DFT results

Within r²SCAN on r²SCAN+rVV10 geometries, a free-standing (111) film of 5 cation layers cut from monoclinic (P21/c) HfO2 (with 4 H2O taken up on each face per 49 Å² cell) (remark: the same calculation in r2SCAN+rVV10 missed its lab check) is found to have a surface energy (mean of both faces, relative to the crystal and free H2O at 0 K) of -0.19 J/m² and an energy change from the bare film (per H2O taken up, negative if favorable) of -1.272 eV. Within one-shot HSE06 on r²SCAN+rVV10 orbitals and geometries, a slab model of the tetragonal Hf0.5Zr0.5O2 (101) surface (P42/nmc, free-standing, 5 cation layers) (indexed on a 3.6 × 3.6 × 5.2 Å cell, Hf and Zr in alternate planes, with 2 × (O replaced by NH) on each face per 45 Å² cell) (remark: not checked against measurements) is found to have a surface energy (mean of both faces, relative to the crystal and free NH3 and H2O at 0 K) of 1.85 J/m², an energy relative to the bulk monoclinic (P21/c) phase and free NH3 and H2O at 0 K of 645.3 meV per cation, an energy of the crystal that it was cut from relative to the bulk monoclinic (P21/c) phase of 125.9 meV per cation and an energy change from the bare film (per O replaced by NH, taking up NH3 and giving off H2O, negative if favorable) of 0.937 eV.